Relaxed structures from a DFT study of Ni substituting for Al at the coincidence interface of RuAl(110) with Si-terminated 3C-SiC(111)

They can include metastable forms and reference structures, such as a clean host or a free molecule. Learned potentials proposed many of the starting structures, and made any amorphous part.

A periodic cell (Al77C80NiRu78Si80), relaxed in r2SCAN with the first 66 atoms held:
316
Lattice="-8.9482 8.4365 0 -5.9655 -12.6547 0 -0.5415 -0.1772 22.9711" pbc="T T T"
Si -8.289 -10.577 20.204
Si -5.266 -9.76 20.234
Si -10.53 -8.459 20.198
Si -4.512 -6.818 20.2
Si -12.781 -6.377 20.186
Si -9.772 -5.571 20.23
Si -6.78 -4.674 20.187
Si -14.988 -4.277 20.176
Si -3.815 -3.89 20.176
Si -11.979 -3.455 20.225
Si -9.026 -2.583 20.207
Si -6.049 -1.75 20.206
Si -3.044 -0.958 20.249
Si -11.249 -0.465 20.199
Si -8.294 0.38 20.213
Si -5.274 1.254 20.211
Si -10.504 2.497 20.154
Si -7.533 3.328 20.23
Si -9.776 5.386 20.202
Si -7.515 -7.658 20.253
C -7.003 -9.369 20.807
C -9.242 -7.257 20.842
C -3.278 -5.556 20.793
C -11.516 -5.171 20.834
C -8.513 -4.281 20.769
C -5.529 -3.414 20.829
C -2.553 -2.675 20.818
C -10.742 -2.168 20.755
C -12.961 -0.067 20.777
C -10.011 0.809 20.804
C -7.011 1.589 20.839
C -9.258 3.713 20.79
C -6.299 4.602 20.774
C -8.579 6.693 20.828
C -6.235 -6.356 20.936
C -13.73 -3.068 20.883
C -7.768 -1.312 20.882
C -4.812 -0.457 20.858
C -1.851 0.372 20.894
C -4.04 2.533 20.858
Ru -6.372 -0.106 22.499
Ru -6.388 -4.475 22.636
Ru -15.377 -4.432 22.608
Ru -3.488 -0.151 22.619
Ru -9.481 -8.559 22.699
Ru -6.478 -8.618 22.744
Ru -3.326 -4.41 22.695
Ru -9.369 -4.341 22.678
Ru -9.439 -0.077 22.74
Al -11.008 1.851 22.734
Al -10.937 -6.439 22.801
Ru -12.351 -4.352 22.76
Al -4.968 -2.362 22.795
Al -2.024 -2.256 22.817
Al -10.909 -2.214 22.808
Al -7.884 -2.237 22.832
Al -7.847 1.945 22.787
Ru -6.439 4.141 22.818
Al -7.944 6.161 22.79
Al -7.885 -10.7 22.891
Al -7.975 -6.51 22.857
Al -4.991 -6.472 22.894
Al -13.923 -2.303 22.874
Ru -12.575 -0.149 22.872
Al -4.851 2.02 22.853
Ru -9.382 3.953 22.886
Al -7.375 -4.178 1.833
Al -4.396 -4.197 1.841
Ru -5.885 -2.077 1.836
Ru -8.904 2.189 1.824
Ru -8.891 6.332 1.839
Ru -5.91 -10.538 1.914
Al -10.328 -8.403 1.908
Al -7.419 -8.402 1.867
Ru -11.866 -6.294 1.9
Ru -8.902 -6.264 1.891
Ru -5.922 -6.296 1.932
Al -13.367 -4.195 1.901
Al -10.408 -4.163 1.914
Ru -11.879 -2.05 1.889
Ru -8.874 -2.078 1.859
Ru -2.939 -2.054 1.864
Al -10.334 0.028 1.911
Al -7.381 0.035 1.867
Al -4.429 0.028 1.86
Al -1.408 0.009 1.893
Ru -11.872 2.112 1.906
Ru -5.884 2.135 1.858
Ru -2.899 2.105 1.909
Al -4.481 -8.411 1.99
Al -10.46 4.263 1.957
Al -7.356 4.258 1.99
Al -7.388 -10.528 4.047
Ru -8.876 -8.412 3.993
Ru -5.934 -8.412 4.028
Al -10.384 -6.292 4.012
Al -7.406 -6.286 4.019
Al -4.423 -6.298 4.042
Ru -14.861 -4.198 4.001
Ru -11.893 -4.186 4.001
Ru -8.886 -4.171 3.974
Ru -5.903 -4.172 3.968
Ru -2.958 -4.181 4.009
Al -13.37 -2.071 4.042
Al -10.396 -2.064 3.989
Al -7.393 -2.064 3.983
Al -4.413 -2.066 4.004
Al -1.44 -2.081 4.003
Ru -11.872 0.045 4.026
Ru -5.911 0.037 3.975
Ru -2.926 0.025 4.001
Ru -8.887 0.052 3.989
Al -10.385 2.15 4.013
Al -7.419 2.15 3.986
Al -4.415 2.136 4.011
Ru -8.914 4.249 4.004
Ru -5.891 4.244 4.002
Al -7.418 6.348 4
Al -10.388 -8.403 6.08
Al -7.397 -8.412 6.118
Al -4.426 -8.39 6.127
Ru -11.901 -6.28 6.105
Ru -8.882 -6.289 6.107
Al -13.391 -4.171 6.111
Al -10.385 -4.177 6.057
Al -7.404 -4.17 6.059
Al -4.431 -4.177 6.118
Ru -8.925 -2.05 6.084
Ru -5.907 -2.069 6.106
Al -7.411 0.046 6.109
Al -4.433 0.028 6.105
Al -1.443 0.033 6.129
Al -10.387 0.06 6.124
Ru -5.932 2.137 6.101
Ru -2.935 2.122 6.13
Ru -8.917 2.159 6.141
Al -10.403 4.261 6.118
Al -7.419 4.257 6.069
Ru -8.909 6.363 6.15
Ru -5.908 -10.51 6.176
Ru -5.921 -6.288 6.159
Ru -11.875 -2.052 6.152
Ru -2.921 -2.072 6.153
Ru -11.883 2.168 6.156
Ru -8.911 -4.183 8.146
Al -7.461 -2.08 8.088
Ru -8.906 -8.414 8.17
Al -10.377 -6.291 8.15
Ru -11.858 -4.161 8.168
Ru -5.958 -4.208 8.215
Al -4.417 -2.101 8.234
Al -10.382 -2.021 8.247
Al -4.485 2.137 8.155
Al -7.404 2.175 8.21
Ru -8.892 4.313 8.228
Ru -5.951 4.29 8.16
Al -7.427 -10.525 8.255
Ru -5.911 -8.363 8.262
Al -7.435 -6.311 8.279
Al -4.437 -6.271 8.306
Ru -14.88 -4.2 8.254
Ru -2.938 -4.16 8.275
Al -1.451 -2.057 8.337
Al -13.336 -2.043 8.288
Ru -5.956 0.01 8.261
Ru -2.977 -0.003 8.265
Ru -11.878 0.113 8.259
Ru -8.874 0.087 8.268
Al -10.387 2.19 8.304
Al -7.413 6.414 8.281
Al -10.441 -8.413 10.113
Al -7.461 -8.481 10.193
Al -7.526 -4.2 10.193
Al -4.556 -4.154 10.177
Al -13.256 -4.089 10.188
Al -10.319 -4.061 10.197
Ru -6.054 -2.023 10.218
Al -10.293 4.27 10.215
Al -7.378 4.342 10.204
Al -4.431 -8.415 10.286
Ru -11.823 -6.265 10.348
Ru -8.791 -2.009 10.305
Al -4.486 -0.061 10.317
Al -10.386 0.129 10.262
Al -1.517 0.071 10.269
Ru -5.861 2.105 10.347
Ru -5.897 -10.523 10.371
Ru -9.07 -6.285 10.367
Ni -7.419 0.107 10.375
Ru -3.021 2.131 10.358
Ru -8.815 2.195 10.447
Ru -11.801 -2.027 10.457
Ru -11.99 2.26 10.647
Ru -6.097 -6.288 10.832
Ru -2.924 -2.264 10.839
Ru -8.836 6.575 10.784
Si -10.377 2.4 12.499
Si -8.282 -10.547 12.603
Si -5.349 -9.779 12.585
Si -4.492 -6.838 12.606
Si -12.722 -6.391 12.558
Si -9.741 -5.52 12.578
Si -14.997 -4.201 12.623
Si -3.827 -3.801 12.649
Si -11.984 -3.303 12.616
Si -9.024 -2.554 12.632
Si -6.046 -1.695 12.574
Si -11.301 -0.604 12.623
Si -8.258 0.392 12.591
Si -5.338 1.319 12.616
Si -7.581 3.244 12.593
Si -10.546 -8.502 12.671
Si -7.574 -7.592 12.659
Si -6.772 -4.645 12.682
Si -3.106 -0.78 12.703
Si -9.793 5.429 12.662
C -3.252 -5.525 13.127
C -6.266 -6.365 13.207
C -11.498 -5.069 13.198
C -2.572 -2.53 13.208
C -10.022 0.721 13.243
C -6.328 4.567 13.25
C -8.51 6.712 13.172
C -7.056 -9.286 13.29
C -9.299 -7.216 13.292
C -8.511 -4.256 13.284
C -5.53 -3.394 13.29
C -13.739 -2.997 13.307
C -7.758 -1.301 13.283
C -4.831 -0.401 13.28
C -13.022 -0.085 13.268
C -1.809 0.416 13.294
C -4.052 2.5 13.339
C -9.296 3.749 13.276
C -10.714 -2.183 13.406
C -7.055 1.63 13.351
Si -3.282 -5.551 15.096
Si -11.509 -5.099 15.124
Si -10.017 0.765 15.137
Si -6.307 4.584 15.147
Si -8.531 6.7 15.132
Si -7.049 -9.307 15.174
Si -9.282 -7.216 15.182
Si -6.275 -6.38 15.156
Si -8.523 -4.257 15.17
Si -5.544 -3.408 15.168
Si -13.75 -2.995 15.175
Si -2.587 -2.555 15.158
Si -10.748 -2.165 15.229
Si -7.777 -1.299 15.17
Si -4.818 -0.428 15.172
Si -13.009 -0.067 15.154
Si -1.818 0.401 15.179
Si -7.045 1.643 15.198
Si -4.052 2.498 15.205
Si -9.288 3.743 15.152
C -5.02 -5.12 15.735
C -11.755 1.206 15.747
C -11.029 4.177 15.739
C -6.537 -11.002 15.8
C -8.769 -8.895 15.829
C -5.785 -8.063 15.792
C -11.026 -6.793 15.77
C -8.011 -5.959 15.778
C -13.256 -4.701 15.762
C -10.257 -3.869 15.819
C -7.27 -2.999 15.798
C -4.303 -2.135 15.78
C -12.5 -1.746 15.811
C -1.32 -1.315 15.761
C -9.501 -0.897 15.819
C -6.536 -0.042 15.827
C -3.549 0.799 15.819
C -8.791 2.053 15.784
C -5.795 2.909 15.81
C -8.042 5.01 15.765
Si -6.539 -11.002 17.686
Si -8.772 -8.891 17.711
Si -5.782 -8.07 17.697
Si -11.024 -6.797 17.672
Si -8.017 -5.963 17.688
Si -5.033 -5.123 17.651
Si -13.254 -4.695 17.666
Si -10.263 -3.86 17.705
Si -7.278 -2.999 17.684
Si -4.304 -2.153 17.683
Si -12.497 -1.742 17.694
Si -1.323 -1.325 17.679
Si -9.511 -0.889 17.69
Si -6.537 -0.037 17.706
Si -3.553 0.8 17.705
Si -11.755 1.204 17.654
Si -8.777 2.052 17.673
Si -5.792 2.917 17.689
Si -11.025 4.165 17.653
Si -8.038 5.001 17.672
C -8.271 -10.597 18.323
C -5.278 -9.772 18.321
C -10.511 -8.476 18.3
C -7.503 -7.637 18.34
C -4.537 -6.803 18.296
C -12.77 -6.383 18.29
C -9.761 -5.556 18.32
C -6.761 -4.702 18.288
C -14.999 -4.269 18.29
C -3.807 -3.851 18.273
C -12.01 -3.447 18.312
C -9.001 -2.585 18.312
C -6.031 -1.734 18.319
C -3.058 -0.902 18.335
C -11.246 -0.475 18.288
C -8.27 0.368 18.32
C -5.28 1.228 18.325
C -10.516 2.472 18.265
C -7.528 3.306 18.307
C -9.773 5.419 18.287

A periodic cell (Al77C80NiRu78Si80), relaxed in r2SCAN with the first 66 atoms held:
316
Lattice="-8.9482 8.4365 0 -5.9655 -12.6547 0 -0.5415 -0.1772 22.9711" pbc="T T T"
Si -8.289 -10.577 20.204
Si -5.266 -9.76 20.234
Si -10.53 -8.459 20.198
Si -4.512 -6.818 20.2
Si -12.781 -6.377 20.186
Si -9.772 -5.571 20.23
Si -6.78 -4.674 20.187
Si -14.988 -4.277 20.176
Si -3.815 -3.89 20.176
Si -11.979 -3.455 20.225
Si -9.026 -2.583 20.207
Si -6.049 -1.75 20.206
Si -3.044 -0.958 20.249
Si -11.249 -0.465 20.199
Si -8.294 0.38 20.213
Si -5.274 1.254 20.211
Si -10.504 2.497 20.154
Si -7.533 3.328 20.23
Si -9.776 5.386 20.202
Si -7.515 -7.658 20.253
C -7.003 -9.369 20.807
C -9.242 -7.257 20.842
C -3.278 -5.556 20.793
C -11.516 -5.171 20.834
C -8.513 -4.281 20.769
C -5.529 -3.414 20.829
C -2.553 -2.675 20.818
C -10.742 -2.168 20.755
C -12.961 -0.067 20.777
C -10.011 0.809 20.804
C -7.011 1.589 20.839
C -9.258 3.713 20.79
C -6.299 4.602 20.774
C -8.579 6.693 20.828
C -6.235 -6.356 20.936
C -13.73 -3.068 20.883
C -7.768 -1.312 20.882
C -4.812 -0.457 20.858
C -1.851 0.372 20.894
C -4.04 2.533 20.858
Ru -6.372 -0.106 22.499
Ru -6.388 -4.475 22.636
Ru -15.377 -4.432 22.608
Ru -3.488 -0.151 22.619
Ru -9.481 -8.559 22.699
Ru -6.478 -8.618 22.744
Ru -3.326 -4.41 22.695
Ru -9.369 -4.341 22.678
Ru -9.439 -0.077 22.74
Al -11.008 1.851 22.734
Al -10.937 -6.439 22.801
Ru -12.351 -4.352 22.76
Al -4.968 -2.362 22.795
Al -2.024 -2.256 22.817
Al -10.909 -2.214 22.808
Al -7.884 -2.237 22.832
Al -7.847 1.945 22.787
Ru -6.439 4.141 22.818
Al -7.944 6.161 22.79
Al -7.885 -10.7 22.891
Al -7.975 -6.51 22.857
Al -4.991 -6.472 22.894
Al -13.923 -2.303 22.874
Ru -12.575 -0.149 22.872
Al -4.851 2.02 22.853
Ru -9.382 3.953 22.886
Al -7.369 -4.18 1.834
Al -4.389 -4.2 1.838
Ru -5.88 -2.081 1.837
Ru -8.9 2.18 1.826
Ru -8.885 6.326 1.836
Ru -5.906 -10.543 1.909
Al -10.322 -8.407 1.906
Al -7.414 -8.404 1.865
Ru -11.861 -6.3 1.898
Ru -8.898 -6.265 1.893
Ru -5.918 -6.296 1.933
Al -13.36 -4.199 1.9
Al -10.405 -4.167 1.91
Ru -11.874 -2.055 1.887
Ru -8.87 -2.083 1.86
Ru -2.932 -2.061 1.862
Al -10.331 0.023 1.908
Al -7.376 0.03 1.865
Al -4.42 0.023 1.852
Al -1.399 0.004 1.889
Ru -11.867 2.108 1.906
Ru -5.879 2.128 1.858
Ru -2.894 2.102 1.907
Al -4.479 -8.415 1.986
Al -7.352 4.25 1.99
Al -10.451 4.257 1.954
Al -7.371 -10.533 4.037
Ru -8.865 -8.414 3.991
Ru -5.926 -8.413 4.027
Al -10.374 -6.298 4.014
Al -7.397 -6.288 4.02
Al -4.412 -6.302 4.043
Ru -14.847 -4.206 3.996
Ru -11.88 -4.192 3.998
Ru -8.881 -4.173 3.97
Ru -5.887 -4.173 3.968
Ru -2.942 -4.192 4.005
Al -13.364 -2.077 4.03
Al -10.386 -2.07 3.987
Al -7.384 -2.072 3.981
Al -4.392 -2.074 3.997
Al -1.427 -2.088 3.998
Ru -11.866 0.04 4.017
Ru -8.878 0.035 3.985
Ru -5.895 0.022 3.965
Ru -2.911 0.02 3.99
Al -10.368 2.139 4.018
Al -7.413 2.139 3.985
Al -4.406 2.13 4.009
Ru -8.902 4.242 4.005
Ru -5.881 4.238 3.999
Al -7.405 6.342 3.996
Al -7.399 -4.176 6.048
Al -10.369 -8.412 6.078
Al -7.381 -8.414 6.114
Al -4.416 -8.396 6.12
Ru -11.887 -6.29 6.105
Ru -8.87 -6.289 6.114
Al -13.375 -4.183 6.107
Al -10.371 -4.178 6.054
Al -4.402 -4.187 6.109
Ru -11.866 -2.064 6.13
Ru -8.882 -2.063 6.109
Ru -5.91 -2.097 6.12
Ru -2.904 -2.085 6.145
Al -10.381 0.041 6.1
Al -7.387 0.024 6.081
Al -4.408 0.01 6.076
Al -1.417 0.017 6.116
Ru -5.919 2.127 6.095
Ru -2.906 2.112 6.112
Al -10.387 4.247 6.121
Al -7.402 4.24 6.069
Ru -8.89 6.345 6.143
Ru -5.89 -10.518 6.168
Ru -5.904 -6.288 6.162
Ru -8.895 2.145 6.155
Ru -11.864 2.156 6.156
Ru -8.878 -4.158 8.13
Al -4.435 2.141 8.114
Al -7.395 -10.537 8.246
Ru -8.875 -8.421 8.167
Al -10.361 -6.314 8.154
Ru -14.854 -4.218 8.246
Ru -11.835 -4.192 8.164
Ru -5.954 -4.19 8.169
Ni -7.41 -2.069 8.162
Al -4.392 -2.117 8.226
Al -10.4 -2.041 8.203
Ru -8.874 0.029 8.184
Ru -5.888 -0.022 8.162
Ru -2.94 -0.013 8.239
Ru -11.872 0.104 8.245
Al -7.375 2.133 8.24
Ru -8.869 4.273 8.235
Ru -5.934 4.266 8.156
Ru -5.894 -8.374 8.259
Al -7.412 -6.31 8.278
Al -4.425 -6.281 8.304
Ru -2.914 -4.18 8.276
Al -13.319 -2.062 8.281
Al -1.422 -2.083 8.333
Al -10.367 2.169 8.322
Al -7.401 6.384 8.287
Al -10.406 -8.41 10.105
Al -7.437 -8.499 10.197
Al -7.503 -4.175 10.18
Al -4.544 -4.19 10.156
Al -13.241 -4.109 10.183
Al -10.309 -4.092 10.188
Ru -5.986 -2.088 10.23
Ru -8.867 -2.043 10.242
Al -7.314 0.04 10.186
Al -10.395 0.105 10.232
Al -10.259 4.226 10.225
Al -7.353 4.277 10.206
Al -4.416 -8.432 10.287
Al -4.443 -0.115 10.282
Al -1.491 0.051 10.257
Ru -5.74 2.092 10.323
Ru -2.998 2.108 10.336
Ru -5.873 -10.537 10.366
Ru -11.812 -6.294 10.351
Ru -9.039 -6.285 10.36
Ru -11.783 -2.048 10.456
Ru -8.772 2.094 10.526
Ru -11.97 2.239 10.647
Ru -6.082 -6.296 10.824
Ru -8.822 6.548 10.782
Ru -2.91 -2.299 10.857
Si -10.401 2.402 12.529
Si -8.297 -10.543 12.599
Si -5.361 -9.773 12.586
Si -4.507 -6.833 12.608
Si -12.738 -6.391 12.557
Si -9.747 -5.513 12.572
Si -15.007 -4.2 12.623
Si -11.996 -3.301 12.617
Si -9.035 -2.53 12.597
Si -6.06 -1.677 12.566
Si -11.316 -0.587 12.638
Si -5.354 1.32 12.621
Si -7.615 3.242 12.611
Si -10.569 -8.504 12.669
Si -7.588 -7.585 12.654
Si -6.783 -4.631 12.675
Si -3.852 -3.789 12.652
Si -3.12 -0.779 12.706
Si -8.328 0.466 12.656
Si -9.811 5.429 12.666
C -3.277 -5.515 13.133
C -6.283 -6.356 13.203
C -11.51 -5.068 13.19
C -2.587 -2.525 13.214
C -6.349 4.568 13.25
C -8.525 6.714 13.173
C -7.07 -9.281 13.286
C -9.316 -7.213 13.283
C -8.523 -4.238 13.272
C -5.549 -3.382 13.299
C -13.75 -2.993 13.305
C -7.782 -1.261 13.264
C -4.842 -0.394 13.287
C -13.04 -0.079 13.274
C -1.82 0.419 13.289
C -10.074 0.737 13.302
C -4.064 2.504 13.342
C -9.319 3.755 13.296
C -10.727 -2.175 13.4
C -7.061 1.645 13.38
Si -3.298 -5.544 15.105
Si -11.518 -5.096 15.12
Si -6.319 4.587 15.149
Si -8.54 6.702 15.133
Si -7.059 -9.302 15.172
Si -9.293 -7.212 15.177
Si -6.286 -6.373 15.154
Si -8.533 -4.247 15.16
Si -5.557 -3.4 15.171
Si -13.76 -2.991 15.175
Si -2.598 -2.552 15.161
Si -10.758 -2.16 15.226
Si -7.791 -1.285 15.161
Si -4.828 -0.422 15.173
Si -13.022 -0.062 15.16
Si -1.828 0.404 15.178
Si -10.041 0.772 15.174
Si -7.052 1.652 15.217
Si -4.061 2.503 15.207
Si -9.302 3.749 15.166
C -5.034 -5.113 15.739
C -11.042 4.181 15.748
C -6.547 -10.998 15.798
C -8.778 -8.889 15.828
C -5.798 -8.057 15.793
C -11.035 -6.79 15.767
C -8.022 -5.952 15.772
C -13.264 -4.698 15.76
C -10.266 -3.864 15.815
C -7.283 -2.988 15.792
C -4.313 -2.13 15.784
C -12.51 -1.742 15.812
C -1.328 -1.311 15.761
C -9.513 -0.894 15.826
C -6.545 -0.038 15.832
C -3.556 0.804 15.821
C -11.777 1.214 15.766
C -8.803 2.059 15.799
C -5.801 2.917 15.819
C -8.051 5.014 15.771
Si -6.544 -11 17.685
Si -8.777 -8.888 17.711
Si -5.79 -8.066 17.697
Si -11.029 -6.795 17.671
Si -8.024 -5.959 17.684
Si -5.041 -5.12 17.653
Si -13.258 -4.693 17.664
Si -10.268 -3.857 17.702
Si -7.285 -2.993 17.68
Si -4.31 -2.15 17.684
Si -12.503 -1.739 17.695
Si -1.329 -1.322 17.68
Si -9.518 -0.888 17.694
Si -6.543 -0.035 17.708
Si -3.558 0.803 17.705
Si -11.767 1.208 17.664
Si -8.784 2.056 17.682
Si -5.796 2.922 17.694
Si -11.033 4.168 17.658
Si -8.043 5.003 17.675
C -8.275 -10.594 18.323
C -5.284 -9.769 18.321
C -10.515 -8.472 18.302
C -7.509 -7.633 18.339
C -4.547 -6.799 18.301
C -12.774 -6.38 18.291
C -9.767 -5.553 18.318
C -6.769 -4.697 18.287
C -15.003 -4.266 18.29
C -3.814 -3.848 18.276
C -12.014 -3.444 18.312
C -9.007 -2.584 18.314
C -6.036 -1.732 18.32
C -3.062 -0.899 18.336
C -11.252 -0.473 18.291
C -8.275 0.369 18.323
C -5.284 1.231 18.326
C -10.523 2.474 18.271
C -7.532 3.309 18.311
C -9.778 5.421 18.288
